Computed values

1. (010) K2HOBr surface in P2_1/m, 8.4 Å film: HSE06 distance between the film's outermost nuclei 7.723 Å, shortest distance between two atoms 0.958 Å
2. (001) TlZnCl3 surface in C2/m, 14.6 Å film: HSE06 (remark: doubtful: the cell may not be fully relaxed) distance between the film's outermost nuclei 12.52 Å
3. (100) CsH2I surface in Pmmn, 10.8 Å film: r2SCAN (remark: doubtful: two programs disagree under PBEsol) distance between the film's outermost nuclei 11.54 Å
4. K2MnH6 in Fm-3m, (110) surface, 8.6 Å film: HSE06 distance between the film's outermost nuclei 7.864 Å, shortest distance between two atoms 1.635 Å
5. (010) LiC2HO2 surface in P-1, 14.1 Å film: HSE06 distance between the film's outermost nuclei 12.52 Å, shortest distance between two atoms 1.083 Å
6. (101) cesium hydrosulfide surface in I4/m, 12.0 Å film: HSE06 distance between the film's outermost nuclei 9.404 Å, shortest distance between two atoms 1.345 Å
7. BZrN2Cl in I-4m2, (100) surface, 3.9 Å film: r2SCAN (remark: doubtful) distance between the film's outermost nuclei 7.357 Å
8. (110) Cs5HBr4 surface in I4/mmm, 10.7 Å film: HSE06 distance between the film's outermost nuclei 7.314 Å, shortest distance between two atoms 3.099 Å